PdCuAg2 [Pmma]
functional: r²SCAN
average interband ε₂ between 800 and 2500 nm: 18

BaMg2F6 [P4/mmm]
functional: r²SCAN
effective mass of electrons: 0.60 mₑ

Na₂PaSb₂Se₆ [C2/m]
functional: r²SCAN+rVV10
effective mass of electrons: 1.20 mₑ

CaNiC₂ [Amm2]
functional: r²SCAN
calculated bandgap energy: 0.0 eV